Q: What does r²SCAN give for Ta₆O (#12)?
A: The lattice constant a is 9.410 angstrom, the unit cell dimension b is 11.28 angstrom, the lattice constant c is 5.115 angstrom, the mass per unit volume is 15.97 g/cm³, the average nearest-neighbour interatomic distance is 2.279 angstrom and the lattice angle β of the conventional cell is 122.4 degrees.

Task: estimate the HSE result for CaNiF₆ (#148).
Answer: lattice constant a 5.189 angstrom, lattice constant c 13.99 angstrom, mass per unit volume 3.250 g/cm³, average nearest-neighbour interatomic distance 1.834 angstrom, shortest bond length from Ca to its first coordination sphere 2.290 angstrom and first-shell Ca bond distance (max.) 2.290 angstrom

Task: estimate the r²SCAN result for Nb₃WMo₄ (#123).
Answer: lattice constant a 3.201 angstrom, lattice constant c 12.83 angstrom, mass per unit volume 10.69 g/cm³ and average nearest-neighbour interatomic distance 2.765 angstrom

Task: estimate the r²SCAN result for Sr₄Hf₃O₁₀ (#139) ((110) plane strained biaxially by +1%).
Answer: lattice constant a 4.105 angstrom, lattice constant c 29.39 angstrom, mass per unit volume 7.014 g/cm³, average nearest-neighbour interatomic distance 2.201 angstrom, shortest bond length from Hf to its first coordination sphere 2.053 angstrom and first-shell Hf bond distance (max.) 2.095 angstrom

Q: What does r²SCAN give for MnNi₅Cu₆ (#71) (at 6 GPa)?
A: The lattice constant a is 3.504 angstrom, the unit cell dimension b is 7.068 angstrom, the lattice constant c is 10.52 angstrom, the mass per unit volume is 9.297 g/cm³, the average nearest-neighbour interatomic distance is 2.456 angstrom and the shortest bond length from Ni to its first coordination sphere is 2.447 angstrom.

Task: estimate the HSE result for NaAs3O4I2 (Amm2) (at 8 GPa).
Answer: lattice constant a 5.070 angstrom, unit cell dimension b 5.093 angstrom, lattice constant c 11.94 angstrom, mass per unit volume 6.090 g/cm³, average nearest-neighbour interatomic distance 2.217 angstrom and shortest bond length from O to its first coordination sphere 1.930 angstrom

Q: What does r²SCAN give for CdI3 (C2) (+2.4% biaxial strain in the (100) plane)?
A: The lattice constant a is 13.14 angstrom, the unit cell dimension b is 7.097 angstrom, the lattice constant c is 9.537 angstrom, the mass per unit volume is 4.300 g/cm³, the average nearest-neighbour interatomic distance is 2.839 angstrom and the shortest bond length from I to its first coordination sphere is 2.821 angstrom.

Task: estimate the r²SCAN result for Hf₂FeIr₂NiAl₂ (#115).
Answer: lattice constant a 4.336 angstrom, lattice constant c 6.261 angstrom, mass per unit volume 12.84 g/cm³ and average nearest-neighbour interatomic distance 2.669 angstrom

Task: estimate the HSE result for Pb5CdSe3Te3 (P3m1) (-3% biaxial strain in the (11-20) plane).
Answer: lattice constant a 4.372 angstrom, lattice constant c 21.01 angstrom, mass per unit volume 8.189 g/cm³, average nearest-neighbour interatomic distance 2.964 angstrom, shortest bond length from Pb to its first coordination sphere 2.929 angstrom and first-shell Pb bond distance (max.) 3.263 angstrom

Q: What does HSE give for Zn2GeO4 (R-3) (-2% uniaxial strain along [0001])?
A: The lattice constant a is 14.39 angstrom, the lattice constant c is 9.361 angstrom, the mass per unit volume is 4.763 g/cm³, the average nearest-neighbour interatomic distance is 1.804 angstrom, the shortest bond length from Zn to its first coordination sphere is 1.939 angstrom and the first-shell Zn bond distance (max.) is 1.982 angstrom.
In experiments on Zn2GeO4 (R-3), a = 14.233, c = 9.526 Å (undoped, XRD Rietveld refinement). In experiments on unstrained Zn2GeO4 (hexagonal, R-3), the density is 4.82 g/cm³.

Q: What does r²SCAN give for Ti₃Pt₃Ge₂Si (#44)?
A: The lattice constant a is 4.186 angstrom, the unit cell dimension b is 12.57 angstrom, the lattice constant c is 5.924 angstrom, the mass per unit volume is 9.614 g/cm³ and the average nearest-neighbour interatomic distance is 2.539 angstrom.

Q: What does r²SCAN give for Ti₃Pt₂NiSi₃ (#156)?
A: The lattice constant a is 4.079 angstrom, the lattice constant c is 10.00 angstrom, the mass per unit volume is 7.798 g/cm³, the average nearest-neighbour interatomic distance is 2.459 angstrom, the shortest bond length from Ni to its first coordination sphere is 2.379 angstrom and the first-shell Ni bond distance (max.) is 2.474 angstrom.